DFT results

1. monoclinic AlAg4Cu (Pm): GGA-PBE (remark: doubtful) interaxial angle β in the conventional cell 93.57 degrees